Calculated properties

amorphous In-Ga-Zn-O (In:Ga:Zn = 10:1:1), In atom (with a share of the trapped electrons; neighbours O at 2.17, 2.20, 2.25 and 2.27 Å; nearest metal In at 2.98 Å; 1.91 Å from the defect) at an O vacancy holding one H (charge -1; as H on metal; the missing O was bonded to 4 In; nearest metals In at 1.7 Å, In at 1.9 Å, In at 2.6 Å, In at 2.6 Å and In at 4.0 Å) | HSE06 ΔSCF on r2SCAN geometries (remark: not checked against measurements; a learned potential made the glass; it may ionize in a larger cell; metals trap two of the electrons, and in HSE06 such forms are almost never as stable as charge +1; without the cell's charged background, about 0.2 eV higher per unit of positive charge) | In 3d chemical shift in binding energy, referenced to the average of all In sites in the defect-free film: -0.13 eV
Co_Cu at the Al-terminated θ-CuAl2(001)/O-terminated α-quartz SiO2(0001) coincidence interface, most compressed Cu site, solute density 1/1.08 nm⁻², coincidence cell 3:5, twist 15°, ε(SiO2) = 3.5%, -0.4% | DFT-r2SCAN (remark: not checked against measurements; an idealized interface, with no sites tried inside the SiO2; the partner has distorted) | segregation energy from substitutional solution in the CuAl2 bulk (negative when the solute is bound): -0.23 eV
ZrSi2 in Cmcm, Y migration by the vacancy mechanism, on Zr's site, paired with a vacancy of Zr, axes c < a < b | RPBE on r2SCAN geometries (remark: not checked against measurements; activation energies built on it missed their lab check) | migration energy in the (010) plane: 4.76 eV | upper bound on the 3D migration barrier: 5.29 eV | highest saddle-point energy for solute jumps, relative to the most stable solute–vacancy pair: 4.76 eV
α-Al2O3, pair made of a gallium substitutional on aluminum and a carbon substitutional on aluminum, charge +2, spin 1/2, about C1 symmetry, nucleus: Ga with 5 O at 1.81 to 2.12 Å, part of the defect, 4.26 Å from the atom with the most spin | DFT-HSE06 (remark: the isotropic part lacks core polarization) | principal value of A(⁶⁹Ga) closest to zero: -0.85 MHz | middle principal value of A(⁶⁹Ga) by magnitude: -1.90 MHz | largest-magnitude principal value of the ⁶⁹Ga hyperfine tensor: -1.91 MHz
solid LaCl3 in P63/m, etch reaction LaCl3(s) + DME(g) → LaCl3(DME)(g) (DME = 1,2-dimethoxyethane) | r2SCAN+rVV10 | overall energy of reaction per atom etched: 1.64 eV
TiSi in Pnma, I migration by the interstitial mechanism, at rest I takes a site of Si and pushes that atom out, in the slowest direction, along [010] | r2SCAN + harmonic transition-state theory (remark: not checked against measurements; the lowest interstitial has a host atom off its site, which may take a high barrier to reach; in the undisturbed crystal it would dissolve less, bind to vacancies much more strongly and perhaps move faster; the small cell strains the interstitial, raising its energy; the small cell strains the saddle, raising its energy; one saddle of the network is mostly a move of host atoms, with an assumed prefactor; most of the impurity would be trapped at vacancies, so a measured diffusivity would be lower) | base-10 logarithm of the diffusivity D (m²/s) at 100 °C: -41.9 | base-10 logarithm of the diffusivity D (m²/s) at 400 °C: -26.3 | base-10 logarithm of the diffusivity D (m²/s) at 800 °C: -19.2 | activation energy for diffusion from the Arrhenius slope at 400 °C: 2.58 eV | log10 of the diffusion pre-exponential factor D_0 (m²/s) at 400 °C: -7.1
a-InGaZnO4 model prepared by cooling at 3 K/ps, Zn atom (bonded to 5 O; 3.30 Å from the defect) at interstitial H (charge -1; as a hydroxyl; nearest metals Ga at 2.4 Å, Ga at 2.4 Å, Zn at 2.6 Å, Ga at 3.2 Å and Ga at 3.3 Å) | DFT-r2SCAN (remark: such values missed their lab check; a learned potential made the glass; it may ionize in a larger cell; metals trap two of the electrons, and in HSE06 such forms are almost never as stable as charge +1) | nuclear quadrupole coupling constant C_Q of ⁶⁷Zn: 13.4 MHz | quadrupole asymmetry parameter η: 0.88
amorphous In-Ga-Zn-O (In:Ga:Zn = 1:1:2), In atom (neighbours O at 2.11, 2.12, 2.16 and 2.21 Å; H at 1.92 Å; nearest metal Zn at 2.99 Å; 1.92 Å from the defect) at an O vacancy holding one H (charge 0; as H on metal; the missing O was bonded to 1 In, 1 Ga and 1 Zn; nearest metals In at 2.0 Å, Zn at 2.2 Å, Ga at 2.4 Å, Zn at 3.1 Å and Zn at 3.2 Å) | LAK on r2SCAN geometries (remark: not checked against measurements; a learned potential made the glass; it may ionize in a larger cell; the isotropic part lacks core polarization; this form is never the stable one in HSE06) | isotropic hyperfine constant A_iso of ¹¹⁵In: 1583 MHz | principal value of A(¹¹⁵In) with the smallest magnitude: 1549 MHz | middle eigenvalue of the In-115 hyperfine matrix (ordered by magnitude): 1550 MHz | ¹¹⁵In hyperfine interaction along the principal axis of strongest coupling: 1651 MHz
CSi in No. 186, cleavage along the (0001) plane, polytype: 6H, atomic plane spacing at cut: 1.89 Å, terminations: Si on one face, C on the other | DFT-r2SCAN | cohesive stress at a rigid separation of 0.15 Å: 35.2 GPa | cohesive stress at a rigid separation of 0.3 Å: 51.4 GPa | cohesive stress at a rigid separation of 0.45 Å: 57.0 GPa | cohesive stress at a rigid separation of 0.52 Å: 57.5 GPa | cohesive stress at a rigid separation of 0.6 Å: 57.0 GPa | cohesive stress at a rigid separation of 0.8 Å: 52.8 GPa
reactant complex of the gas-phase addition MoO2(acac)2 + SiH2Cl2 → MoO(SiH2ClO)(acac)2Cl, singlet; acac: acetylacetonate | ωB97M-V//ωB97X-D3(BJ) (remark: not checked against measurements) | H(298 K) − ΣH(free reactants, 298 K): -28.3 kJ mol⁻¹
β-phase Si3N4(0001) at coverages of 6.0 NH2 nm⁻² and 6.0 NH nm⁻², reaction N-H* + N-Sn(NMe2)3* → (N)2Sn(NMe2)2* + HNMe2 (later ligand exchange; following N-H* + Sn(NMe2)4 → N-Sn(NMe2)3* + HNMe2; the grafted Sn is bonded to one NH of the surface), slab area 1.50 nm² per cell | RPBE//r2SCAN+rVV10 (remark: not checked against measurements; may be largely strain) | energy of reaction including desorption of the gaseous product: -0.16 eV | reaction energy to the adsorbed products, before desorption: 0.26 eV | gaseous product desorption energy: -0.41 eV
amorphous In-Ga-Zn-O (In:Ga:Zn = 3:2:1), O atom (bonded to 2 In and 1 Ga at 1.82 to 2.19 Å), quenched, defect-free, sample ID 8 | HSE06 on r2SCAN geometries (remark: such values missed their lab check; a learned potential made the glass) | oxygen-17 quadrupolar coupling C_Q: 5.99 MHz
CoCp2 adsorbed on bare β-Ga2O3(010), 0.73 intact molecules per nm² | ωB97M-V//r2SCAN+rVV10 (remark: not checked against measurements; the surface is metastable, as it has a lower form; at best metastable, as a reacted form is lower in r2SCAN+rVV10) | binding energy to the surface (negative if bound): -1.36 eV
bixbyite O3Y2, pair made of a fluorine substitutional on oxygen and an aluminum substitutional on yttrium, lowest-energy configuration for each charge state | DD-r2SCAN (remark: its two charges lie on unlike sites or axes; not checked against measurements) | acceptor ionization energy (0/−1): 6.07 eV | pressure derivative of the (0/-1) level position above the valence-band maximum: 76 meV/GPa | pressure coefficient of E_C − ε(0/-1): -47 meV/GPa
bare Ge(100), with buckled dimers (p(2×2)), band of the N-C stretch of CH2 bonded to C and N (2 modes per cell) at the reacting site after the step Hf(NEtMe)4 → Hf(NEtMe)3* + NEtMe*, 1.3 nm² cell | DFT-PBEsol (remark: not checked against measurements; another conformer than in r2SCAN+rVV10; the product may have lower forms) | I_IR per cell (E ⊥ surface): 3.6 km/mol
the reaction SiF2N(CH3)2* → N(CH3)2* + SiF2* on Si/Ti-terminated Ti5Si3(0001) | harmonic transition-state theory on RPBE//rev-vdW-DF2 (remark: the program warned about an electronic state; the barrier may be too low, as DFT didn't follow the whole path) | log10 k_fwd (s⁻¹) at 200 °C: -0.1 | log10 k_fwd (s⁻¹) at 300 °C: 2.2 | log10 k_fwd (s⁻¹) at 400 °C: 3.9 | 300 °C reverse rate constant per site at unit coverages, log10(k/s⁻¹): 5.4
clean (001) surface of Si0.5Ge0.5, 2×1-reconstructed, band of the antisymmetric Si-H stretch of SiH2 bonded to two Si (one mode per cell) at the reacting site after the step Si2H6(g) → Si2H5* + H* (at the two atoms of one dimer (bare Si and bare Si)), supercell cross-section 2.5 nm² | DFT-PBEsol (remark: not checked against measurements; the product may have lower forms) | I_IR per cell (E ⊥ surface): 0.3 km/mol
amorphous In-Zn oxide (In:Zn = 2:1), O atom (bonded to 3 In; 2.96 Å from the defect) at an O vacancy holding one H (charge +1; as H on metal; the missing O was bonded to 3 In; nearest metals In at 1.7 Å, In at 2.0 Å, In at 3.3 Å, Zn at 3.5 Å and In at 3.6 Å) | LAK on r2SCAN geometries (remark: such values missed their lab check; a learned potential made the glass; includes a lasting rearrangement of the glass) | oxygen-17 quadrupolar coupling C_Q: 4.04 MHz
Mo((CH3)3CN)2Cl2 adsorbed on Mo(110) precovered with 11.4 O per nm², 1.75 nm² cell | rev-vdW-DF2 (remark: this method missed its lab check on clean surfaces; the layer rearranges into a higher form than its reference, and a lower one may exist; it may split as it lands; an adsorbed state may be short-lived; the layer has a lower arrangement that the search missed) | adsorption energy difference from the bare surface (positive if weaker): 3.52 eV
Li interstitial in a-W50Si20N30, atom relaxed after insertion at the largest voids, unweighted mean over sites | RPBE on r2SCAN geometries (remark: not checked against measurements; a learned potential made the glass) | solution energy relative to bulk Li: -0.42 eV
splitting of surface-bound SiH3Cl into surface-bound SiH2Cl and one hydrogen adatom on the Si termination of C54-TiSi2(111) precovered with CH3 at an areal density of 10.3 nm⁻², cell cross-section 1.36 nm^2 | optB88-vdW//rev-vdW-DF2 (remark: the same calculation in rev-vdW-DF2 missed its lab check on clean surfaces' barriers; the surface itself rearranges; the layer rearranges into a lower form than its reference; the layer has a lower arrangement that the search missed; counts from the reactant's rearranged layer; the top may be too high, as its layer is in a higher form than the reactant's; may include a further rebuilding of the surface; the barrier may be too low, as DFT didn't follow the whole path) | energy barrier for the surface reaction from the adsorbed initial state: 2.17 eV
amorphous In-Ga-Zn oxide (In:Ga:Zn = 1:4:1), Ga atom (neighbours O at 1.86, 1.93, 1.94, 2.04 and 2.26 Å; H at 1.85 Å; nearest metal Zn at 2.84 Å; 1.85 Å from the defect) at an O vacancy holding one H (charge 0; as H on metal; the missing O was bonded to 2 Ga; nearest metals Ga at 1.7 Å, Ga at 2.1 Å, Ga at 2.7 Å, Zn at 2.8 Å and Zn at 3.1 Å) | HSE06 on r2SCAN geometries (remark: a learned potential made the glass; it may ionize in a larger cell; this form is never the stable one in HSE06) | N_s↑ − N_s↓ in the atom's PAW sphere: 0.016 electrons | l = 1 projected spin population in the atom's PAW augmentation sphere: 0.021 electrons | d-projected spin population within the atomic PAW sphere: 0.009 electrons
layer of O adatoms on Ru(10-11), O areal density 15.1 atoms nm⁻² | RPBE on rescaled rev-vdW-DF2 geometries (remark: the same calculation in rev-vdW-DF2 missed its lab check on pure metals) | mean adsorption energy per O atom, O taken from gaseous H2O minus H2, negative if exothermic: 0.70 eV
NZr in No. 225, germanium impurity atoms dissolved, Δμ_i ≤ 0 and vacancy E_f ≥ 0 as the only bounds on the rich limits, no limits from other compounds | DFT-r2SCAN (remark: this method missed its lab check) | equilibrium activation energy for diffusion by the N vacancy mechanism, relative to its most stable site (Zr-rich limit): 3.25 eV | activation energy for N-vacancy-mediated diffusion at equilibrium under N-rich conditions, referenced to the most stable site: 7.15 eV
Cu3Al in Pmmn, free-standing 0.42 nm thick (100) film, with the a axis shorter than b, 2 atomic layers | DFT-r2SCAN | DOS at E_F: 0.423 states/(eV atom)
amorphous Ga-Zn-O with Ga:Zn = 1:1, O atom (bonded to 2 Ga and 1 Zn; 3.16 Å from the defect) at an O vacancy with one H 2.2 Å away (charge -1; as H on metal; the missing O was bonded to 1 Ga and 3 Zn; the metals nearest to the vacant site are Zn at 1.5 Å, Zn at 1.9 Å, Zn at 2.1 Å, Ga at 2.3 Å and Ga at 3.4 Å) | DFT-r2SCAN (remark: not checked against measurements; a learned potential made the glass; the structure isn't a minimum in HSE06; metals trap two of the electrons; without the cell's charged background, about 0.2 eV higher per unit of positive charge; with the core hole its sign may differ) | initial-state O 1s core-level shift (CLS) from the mean O binding energy in the defect-free film: -0.06 eV | initial-state O 1s core-level binding energy shift relative to the same atom in the defect-free structure: -0.23 eV
Si(111), with one H on each top Si atom, O atom (in ClOS; bonded to S, and to Si of the surface) of reacted SOCl2 (split into ClOS (on Si) and Cl (on Si)), coverage 0.87 per nm² | HSE06 ΔSCF on r2SCAN+rVV10 geometries (remark: not checked against measurements; other products may be lower) | ΔBE(O 1s) vs. O bonded to S in SOCl2(g): -2.38 eV
reaction Hf(MeCp)* → Hf(cyclo[C(CH2)CHCHCHCH])* + H* on Si-terminated HfSi(210) (axes b < c < a) | r2SCAN+rVV10//rev-vdW-DF2 (remark: the same calculation in rev-vdW-DF2 missed its lab check; the barrier may be too low, as DFT didn't follow the whole path) | energy barrier for the surface reaction from the adsorbed initial state: 0.73 eV
6-layer WSe2 slab with layer registry AbA BcB CaC AbA CaC BcB, anions in capitals, stacking sequence read from the bottom up, capital letters denote anions | r2SCAN+rVV10 (remark: not checked against measurements) | proportion of the valence-band-edge state localised in layer 6 from the bottom: 3 % | conduction band minimum at 0.56 of the way along Γ–K relative to the top vacuum level: -3.787 eV | layer 1 character of the conduction-band minimum (bottom layer = 1): 19 % | layer 2 character of the conduction-band minimum (bottom layer = 1): 32 % | layer 3 character of the conduction-band minimum (bottom layer = 1): 24 % | layer 4 character of the conduction-band minimum (bottom layer = 1): 13 %
adsorbate-free GaN(10-10), band of the Hf-N stretch of N bonded to two C and Hf (mixed with the rock of CH3 bonded to N; one mode per cell) at the reacting site after the step Hf(NMe2)4 → Hf(NMe2)3* + NMe2*, supercell cross-section 1.0 nm² | DFT-PBEsol (remark: the product may have lower forms) | ν̃_harm: 494 cm-1
amorphous In-Ga-O with In:Ga = 2:1, In atom (neighbours O at 2.05, 2.07, 2.25, 2.33, 2.42 and 2.45 Å; nearest metal Ga at 3.09 Å; 3.94 Å from the defect) at an O vacancy (charge +1; the missing O was bonded to 2 In and 1 Ga; nearest metals Ga at 1.8 Å, In at 2.1 Å, In at 2.3 Å, In at 3.2 Å and Ga at 3.3 Å) | HSE06 on r2SCAN geometries (remark: not checked against measurements; a learned potential made the glass; the structure isn't a minimum in HSE06; it may ionize in a larger cell; this method's Ga and In couplings were 30 to 70% too small in two measured radicals; the isotropic part lacks core polarization; this form is never the stable one in HSE06) | isotropic hyperfine constant A_iso of ¹¹⁵In: 161 MHz | principal value of A(¹¹⁵In) with the smallest magnitude: 161 MHz | middle eigenvalue of the In-115 hyperfine matrix (ordered by magnitude): 161 MHz | ¹¹⁵In hyperfine interaction along the principal axis of strongest coupling: 162 MHz
diffusion of Mg along the coincidence interface between Cu(111) and Ti-terminated TiN(111), 4:3 heterointerface supercell, azimuthal angle 30°, misfit strain of -2.4% and -2.4% accommodated in TiN | DFT-PBEsol (remark: the same calculation in r2SCAN missed its lab check; an idealized interface) | activation energy for migration of the Mg–vacancy pair on Cu sites along [-101]: 0.75 eV | activation energy for migration of the Mg–vacancy pair on Cu sites along [1-21]: 0.75 eV